## LaCuSb [P-6m2]
rev-vdW-DF2 results
average DOS within approximately ±0.2 eV of the Fermi level: 0.835 states/eV per atom
⟨vF⟩: 2.962 10⁵ m/s